At the PBEsol+D3 level, V_As^{0} (site 3 of 4) in a sheet of As2Si (48-atom cell, As-rich) (remark: doubtful: it includes the strain energy of another functional's geometry) shows a formation enthalpy of 1.8 eV.

At the TM level, Ru_Ti^{0} (site 1 of 4) in Ni3RuSi4Ti4 in Pm, No. 6 (24-atom cell, from the pure elements) (remark: doubtful: it includes the strain energy of another functional's geometry) shows a formation enthalpy of 0.9 eV.

At the HSE06 hybrid DFT level, V_S^{0} (next to 6 Y) in S5ScY4 in I4/mmm, No. 139 (50-atom cell, from the pure elements) (remark: doubtful: it includes the strain energy of another functional's geometry) shows a formation enthalpy of 4.2 eV.

At the r²SCAN+SOC level, a neutral Ga-on-Sb antisite (site 2 of 7) in Ga6AlSb7 in P1 (28-atom cell, from the pure elements) (remark: doubtful: it includes the strain energy of another functional's geometry) shows a formation enthalpy of 1.5 eV.

At the PET-OMat-S (machine-learned potential) level, a neutral V vacancy in V2ZnN in P63/mmc (32-atom cell, from the pure elements) shows a formation enthalpy of 1.8 eV.

According to vdW-DF3-opt2, Zr_i^{0} in GeLaZr in P4/nmm, No. 129 (24-atom cell, from the pure elements) (remark: doubtful: it includes the strain energy of another functional's geometry) has a formation enthalpy of 2.0 eV.

According to SevenNet-l3i5 (machine-learned potential), Hf_Ta^{0} (site 5 of 5) in C8HfTa7 in P2/m, No. 10 (32-atom cell, from the pure elements) has a formation enthalpy of -1.0 eV.

At the DFT (PBEsol) level, P_Al^{0} (site 2 of 3) in Al3In3PSb5 in P3m1, No. 156 (36-atom cell, from the pure elements) shows a formation enthalpy of 1.6 eV.

According to r2SCAN meta-GGA, a neutral O vacancy (3-fold site) in CaIn2TiO6 in R3 (40-atom cell, from the pure elements) has a formation enthalpy of 4.8 eV.

According to r²SCAN+SOC, a neutral Pd vacancy (site 3 of 5) in LaY3Pd12 in P4/mmm (32-atom cell, from the pure elements) (remark: doubtful: it includes the strain energy of another functional's geometry) has a formation enthalpy of 1.7 eV.

According to r²SCAN+SOC, V_Ag^{0} (site 2 of 4) in Ag8Ca3Ga in Cm, No. 8 (36-atom cell, from the pure elements) (remark: doubtful: it includes the strain energy of another functional's geometry) has a formation enthalpy of 1.0 eV.

According to HSE06 hybrid DFT, V_Be^{0} (12-fold site) in Be12Mo in I4/mmm, No. 139 (52-atom cell, Mo-rich) (remark: doubtful: it includes the strain energy of another functional's geometry) has a formation enthalpy of 1.7 eV.

According to r2SCAN meta-GGA, a neutral Zr-on-Ti antisite in Zr2TiGeO8 in C222 (48-atom cell, from the pure elements) has a formation enthalpy of -1.0 eV.

At the HSE06 hybrid DFT level, P_As^{0} in ordered AlP0.8As0.2 in Cm, No. 8 (50-atom cell, from the pure elements) shows a formation enthalpy of -0.2 eV.

At the PBEsol+D3 level, In_Ga^{0} (site 3 of 3) in As7Ga6In in I-4m2, No. 119 (28-atom cell, from the pure elements) (remark: doubtful: it includes the strain energy of another functional's geometry) shows a formation enthalpy of 0.3 eV.

According to r²SCAN-L, V_C^{0} (next to 2 Si and 2 Ta) in C2SiTa in P-4m2, No. 115 (32-atom cell, from the pure elements) (remark: doubtful: it includes the strain energy of another functional's geometry) has a formation enthalpy of 1.9 eV.

At the DFT-LDA level, V_Li^{0} (site 4 of 6) in Li3O4Ta in P2/c, No. 13 (48-atom cell, from the pure elements) (remark: doubtful: it includes the strain energy of another functional's geometry) shows a formation enthalpy of 5.3 eV.

According to r2SCAN meta-GGA, a neutral Sb interstitial in In3AsSb2 in Cm (24-atom cell, from the pure elements) (remark: doubtful: it includes the strain energy of another functional's geometry) has a formation enthalpy of 2.1 eV.

According to SevenNet-l3i5 (machine-learned potential), V_Co^{0} (next to 8 Co and 4 Ti) in Co6IrTi in P4/mmm, No. 123 (32-atom cell, from the pure elements) has a formation enthalpy of 1.9 eV.

At the BEEF-vdW level, Vac_V^{0} in alpha-BiO5PbV (32-atom cell, from the pure elements) (remark: doubtful: it includes the strain energy of another functional's geometry) shows a formation enthalpy of 13.5 eV.

According to TM, V_Ag^{0} (16-fold site) in Ag6Pd7 in R-3m, No. 166 (52-atom cell, Pd-rich) (remark: doubtful: it includes the strain energy of another functional's geometry) has a formation enthalpy of 2.2 eV.

According to DFT (PBEsol), Se_Te^{0} (site 3 of 3) in Sb2SeTe2 in P-1, No. 2 (30-atom cell, from the pure elements) (remark: doubtful: it includes the strain energy of another functional's geometry) has a formation enthalpy of -0.2 eV.

According to HSE06 hybrid DFT, S_Bi^{0} in Bi2S6Ta3 in P6_3/mcm, No. 193 (44-atom cell, from the pure elements) (remark: doubtful: it includes the strain energy of another functional's geometry) has a formation enthalpy of 0.9 eV.

According to r2SCAN meta-GGA, V_Zn^{0} (7-fold site) in Au3Ca2Zn6 in P31m, No. 157 (33-atom cell, from the pure elements) has a formation enthalpy of 1.1 eV.

According to HSE06 hybrid DFT, a neutral As-on-Al antisite (site 5 of 5) in Al5As3Sb2 in R3m (40-atom cell, from the pure elements) (remark: doubtful: it includes the strain energy of another functional's geometry) has a formation enthalpy of 2.3 eV.

At the HSE06 hybrid DFT level, a neutral Cd vacancy in CdHg2Te3 in Pmm2 (24-atom cell, from the pure elements) (remark: doubtful: it includes the strain energy of another functional's geometry) shows a formation enthalpy of 3.1 eV.

At the rev-vdW-DF2 level, Sn_i^{0} in PdSn2Zr6 in P31m, No. 157 (27-atom cell, from the pure elements) (remark: doubtful: it includes the strain energy of another functional's geometry) shows a formation enthalpy of 1.7 eV.

At the HSE06 hybrid DFT level, a neutral Rh vacancy (next to 8 Pt and 4 Rh) in Rh3Pt5 in C2 (32-atom cell, Rh-rich) (remark: doubtful: it includes the strain energy of another functional's geometry) shows a formation enthalpy of 0.9 eV.

According to PET-OMat-S (machine-learned potential), a neutral Mg vacancy in MgCo6GaC2 in Fm-3m (40-atom cell, from the pure elements) has a formation enthalpy of 2.4 eV.

According to TM, V_Pt^{0} (next to 4 Ag and 8 Pt) in Ag5Pt3 in P4/mmm, No. 123 (32-atom cell, Pt-rich) (remark: doubtful: it includes the strain energy of another functional's geometry) has a formation enthalpy of 1.4 eV.

According to rVV10, a neutral Se interstitial in TiSn2PtSe8 in P1 (24-atom cell, from the pure elements) has a formation enthalpy of 1.3 eV.

At the DFT (PBEsol) level, a neutral Rh vacancy in AgRhSnS4 in Imma (28-atom cell, from the pure elements) shows a formation enthalpy of 4.2 eV.